* WFeB (Pnma), dilute Rh solute: r2SCAN (remark: it replaces Fe) dissolution enthalpy under solute-saturated conditions 1.14 eV, ΔV on adding the solute 3.7 Å³ per solute atom, magnetic moment m of the solute 0.1 μ_B
* Cu3Au-type Ni$_3$Pt, isolated Rh solute atom: r2SCAN (remark: it replaces Pt) dissolution enthalpy under solute-saturated conditions -0.03 eV, ΔV on adding the solute -0.5 Å³ per solute atom, magnetic moment m of the solute 0.9 μ_B
* CoRu3 (P-6m2), dilute Ge solute: r2SCAN (remark: it replaces Co) dissolution enthalpy under solute-saturated conditions 0.01 eV, ΔV on adding the solute 3.8 Å³ per solute atom
* Nb$_6$Zn$_7$ (R-3m), isolated Fe solute atom: r2SCAN (remark: it replaces Zn) dissolution enthalpy under solute-saturated conditions 0.40 eV, ΔV on adding the solute -0.9 Å³ per solute atom, magnetic moment m of the solute 3.0 μ_B
* WRu$_3$ (P-6m2), isolated Cu solute atom: r2SCAN (remark: it replaces W) dissolution enthalpy under solute-saturated conditions -0.04 eV, ΔV on adding the solute -4.3 Å³ per solute atom
* NbAs (niobium monoarsenide) (I4$_1$md), isolated Sn solute atom: r2SCAN (remark: it replaces As) dissolution enthalpy under solute-saturated conditions 1.17 eV, ΔV on adding the solute 7.8 Å³ per solute atom
* orthorhombic platinum monosilicide (Pnma), isolated Fe solute atom: r2SCAN (remark: it replaces Pt) dissolution enthalpy under solute-saturated conditions -0.16 eV, ΔV on adding the solute -6.9 Å³ per solute atom, magnetic moment m of the solute 0.8 μ_B
* Nb$_5$GaSn$_2$ (I4/mcm), isolated Cu solute atom: r2SCAN (remark: it replaces Ga) dissolution enthalpy under solute-saturated conditions 0.29 eV, ΔV on adding the solute -2.1 Å³ per solute atom
* rock-salt ScS (Fm-3m), dilute Si solute: r2SCAN (remark: it replaces S) dissolution enthalpy under solute-saturated conditions 0.05 eV, ΔV on adding the solute 6.5 Å³ per solute atom
* WCo$_3$ (P-6m2), isolated P solute atom: r2SCAN (remark: it replaces W; Another defect let the crystal relax to a form that is 4 meV per atom lower, so the crystal may be unstable, though in a metal so small a gain may come from the sampling of k-points) dissolution enthalpy under solute-saturated conditions -1.39 eV, ΔV on adding the solute -6.0 Å³ per solute atom
* TaGe2 (P6222), dilute P solute: r2SCAN (remark: it replaces Ge) dissolution enthalpy under solute-saturated conditions 1.13 eV, ΔV on adding the solute -2.7 Å³ per solute atom
* Hf5Te4 (I4/m), dilute Al solute: r2SCAN (remark: it replaces Te) dissolution enthalpy under solute-saturated conditions 1.48 eV, ΔV on adding the solute -2.3 Å³ per solute atom